Task: estimate the rev-vdW-DF2 result for the reaction CH3NC(CH3)O* → CH3C(O)NCH2* + H* on Ru(0001) (remark: this method missed its lab check).
Answer: energy barrier for the surface reaction from the adsorbed initial state 0.51 eV

Q: What does rev-vdW-DF2 give for surface decomposition of CH3CH2CH3* to CH3CH2CH2* + H* on the Si termination of NiSi2(111) (remark: this method missed its lab check)?
A: The energy barrier for the surface reaction from the adsorbed initial state is 1.56 eV and the transition-state energy referenced to the vapour-phase reactant is 1.28 eV.

Q: What does r2SCAN+rVV10//rev-vdW-DF2 give for surface decomposition of CH2C* to CHC* + H* on the Si termination of CoSi2(111) (remark: the same calculation in rev-vdW-DF2 missed its lab check)?
A: The energy barrier for the surface reaction from the adsorbed initial state is 0.92 eV.

Q: What does RPBE//rev-vdW-DF2 give for the CH3NCH2* → CH3NCH* + H* step on the Si-terminated RhSi(011) slab (MnP prototype, axes b < a < c)?
A: The energy barrier for the surface reaction from the adsorbed initial state is 0.75 eV and the transition-state energy referenced to the vapour-phase reactant is -0.01 eV.

Task: estimate the optB88-vdW//rev-vdW-DF2 result for SiH3(a) → SiH2(a) + H(a) on the Mo(110) facet (remark: the same calculation in rev-vdW-DF2 missed its lab check).
Answer: energy barrier for the surface reaction from the adsorbed initial state 0.12 eV

Task: estimate the rev-vdW-DF2 result for the reaction COOH* → CO2* + H* on Cu(111) (remark: this method missed its lab check).
Answer: energy barrier for the surface reaction from the adsorbed initial state 1.23 eV

Task: estimate the rev-vdW-DF2 result for decomposition of adsorbed W(CH3)4 to adsorbed W(CH3)3 and adsorbed CH3 on the W(110) surface (remark: this method missed its lab check).
Answer: energy barrier for the surface reaction from the adsorbed initial state 0.05 eV

Task: estimate the RPBE//rev-vdW-DF2 result for the dissociation step *N2 → 2 *N on the (100) facet of CoSi terminated by both Co and Si.
Answer: energy barrier for the surface reaction from the adsorbed initial state 3.02 eV and transition-state energy referenced to the vapour-phase reactant 2.42 eV

Task: estimate the optB88-vdW//rev-vdW-DF2 result for *Ta(C2H4)Br4 → *TaBr4 + *C2H4 on the Al-terminated (110) facet of Al3Ta (remark: the same calculation in rev-vdW-DF2 missed its lab check).
Answer: energy barrier for the surface reaction from the adsorbed initial state 0.62 eV

Q: What does optB88-vdW//rev-vdW-DF2 give for the reaction SiClOH* → OH* + SiCl* on Si-terminated Mo5Si3(110) (remark: the same calculation in rev-vdW-DF2 missed its lab check)?
A: The energy barrier for the surface reaction from the adsorbed initial state is 0.94 eV.

Task: estimate the optB88-vdW//rev-vdW-DF2 result for the reaction CNH2* → CNH* + H* on Si-terminated TaSi2(10-12) (remark: the same calculation in rev-vdW-DF2 missed its lab check; the surface itself rearranges).
Answer: energy barrier for the surface reaction from the adsorbed initial state 1.01 eV

Q: What does rev-vdW-DF2 give for the reaction SiBr2I* → SiBrI* + Br* on Si-terminated TiSi(210) (axes b < c < a) (remark: this method missed its lab check; the saddle is mainly another motion than the bond's breaking)?
A: The energy barrier for the surface reaction from the adsorbed initial state is 0.06 eV.

Task: estimate the rev-vdW-DF2 result for breakdown of C2H5 already adsorbed on Al/Ir-terminated IrAl(110) into CH3* and CH2* (remark: this method missed its lab check).
Answer: energy barrier for the surface reaction from the adsorbed initial state 1.54 eV

Task: estimate the r2SCAN+rVV10//rev-vdW-DF2 result for the COOH* → CO* + OH* step on the Si-terminated PtSi(011) surface, indexed with b < a < c (remark: the same calculation in rev-vdW-DF2 missed its lab check).
Answer: energy barrier for the surface reaction from the adsorbed initial state 0.66 eV

Q: What does rev-vdW-DF2 give for Ti(NH)F2* → Ti(NH)F* + F* on N/Ti-terminated TiN(100) (remark: this method missed its lab check)?
A: The energy barrier for the surface reaction from the adsorbed initial state is 1.75 eV.

Task: estimate the r2SCAN+rVV10//rev-vdW-DF2 result for *SiCl2I2 → *SiClI2 + *Cl on C54-TiSi2(111) (Si-terminated) (remark: the same calculation in rev-vdW-DF2 missed its lab check).
Answer: energy barrier for the surface reaction from the adsorbed initial state 0.88 eV and transition-state energy referenced to the vapour-phase reactant 0.30 eV

Q: What does rev-vdW-DF2 give for the reaction NHNH* → 2 NH* on Mo/N-terminated β-Mo2N(001) (remark: this method missed its lab check)?
A: The energy barrier for the surface reaction from the adsorbed initial state is 1.15 eV and the transition-state energy referenced to the vapour-phase reactant is -2.46 eV.

Q: What does optB88-vdW//rev-vdW-DF2 give for surface decomposition of SiCl2OH* to SiClOH* + Cl* on the Si termination of Mo3Si(110) (remark: the same calculation in rev-vdW-DF2 missed its lab check)?
A: The energy barrier for the surface reaction from the adsorbed initial state is 0.33 eV.

Q: What does optB88-vdW//rev-vdW-DF2 give for the reaction AlH2(acac)* → AlH2* + acac* on Ir(111) (acac: acetylacetonate) (remark: the same calculation in rev-vdW-DF2 missed its lab check; a bond is so stretched that an adsorbate may be little more than its pieces; the path may rise further; the barrier may be far too high, as the path may not begin at the reactant's lowest pose; only an estimate, as no saddle converged)?
A: The energy barrier for the surface reaction from the adsorbed initial state is 3.56 eV.

Q: What does r2SCAN+rVV10//rev-vdW-DF2 give for SiFI3* → SiFI2* + I* on Ni/Si-terminated NiSi(111) (remark: the same calculation in rev-vdW-DF2 missed its lab check)?
A: The energy barrier for the surface reaction from the adsorbed initial state is 0.24 eV and the transition-state energy referenced to the vapour-phase reactant is -0.53 eV.

Task: estimate the RPBE//rev-vdW-DF2 result for BCl2(a) → BCl(a) + Cl(a) on the Rh(211) facet (remark: the top lies below the separated reactants or products).
Answer: energy barrier for the surface reaction from the adsorbed initial state -0.01 eV

Q: What does r2SCAN+rVV10//rev-vdW-DF2 give for the decomposition of the NH adsorbate to H and N adatoms on aluminum-terminated Al3Ti(110) (remark: the same calculation in rev-vdW-DF2 missed its lab check)?
A: The energy barrier for the surface reaction from the adsorbed initial state is 1.42 eV.

Task: estimate the rev-vdW-DF2 result for AlClI* → AlI* + Cl* on Al/Rh-terminated RhAl(110) (remark: this method missed its lab check; a pose with a barely broken bond is lower; a lower path, on which other bonds change too, may exist).
Answer: energy barrier for the surface reaction from the adsorbed initial state 0.55 eV

Q: What does RPBE//rev-vdW-DF2 give for the reaction cyclo[CH2CH2CH2CH2CH2CH2CHCH]* → cyclo[CH2CH2CH2CHCH2CH2CHCH]* + H* on Al-terminated θ-CuAl2(001)?
A: The energy barrier for the surface reaction from the adsorbed initial state is 2.33 eV and the transition-state energy referenced to the vapour-phase reactant is 2.14 eV.